Compound	Space group	Case	Functional	Remark	Result
Mg3CdF8	Cmmm	+1.5% biaxial strain in the (100) plane	LDA	-	m_e* 0.54 m₀
Al2Ga3P4Sb	R3m	-	LDA	doubtful: it includes the strain energy of another functional's geometry	formation energy -0.37 eV/atom
LaLu2Ni4Zn2	C2/m	-	r2SCAN	-	volumetric mass density 9.006 g/cm³; average nearest-neighbor distance 2.534 angstrom; cell parameter a 9.616 angstrom; b-axis lattice constant 4.108 angstrom; lattice parameter c 8.036 angstrom; β (conventional cell) 97.02 degrees
C4H20B4Cl2N2O6	P-1	+2.4% uniaxial strain along [010]	G0W0+BSE	-	E_B of the lowest-lying direct exciton 2.452 eV; first bright exciton energy E_X 5.355 eV; RI at 589 nm (incl. excitons) 1.573